non-crystalline In-Zn oxide of metal composition In:Zn = 2:1, 96 O atoms, sample 7, generated by quenching, no defect introduced by r2SCAN (remark: not checked against measurements; a learned potential made the glass) -> site-to-site standard deviation of the initial-state oxygen 1s core-level shift 0.30 eV, initial-state min(E_B) − ⟨E_B⟩ for O 1s -0.73 eV, maximum initial-state O 1s CLS (site BE minus the atoms' mean BE) 0.89 eV
non-crystalline Ga-Zn oxide of metal composition Ga:Zn = 1:1, 90 O atoms, sample 7, generated by quenching, no defect introduced by r2SCAN (remark: not checked against measurements; a learned potential made the glass) -> site-to-site standard deviation of the initial-state oxygen 1s core-level shift 0.31 eV, initial-state min(E_B) − ⟨E_B⟩ for O 1s -0.74 eV, maximum initial-state O 1s CLS (site BE minus the atoms' mean BE) 0.78 eV
amorphous SiO2 film on a β-Ga2O3(001) substrate, mean line of the regular O atoms inside the β-Ga2O3 in a stack by PBEsol on HSE06 geometries (remark: one small model of the interface) -> SD of the initial-state O 1s CLS over atomic sites 0.36 eV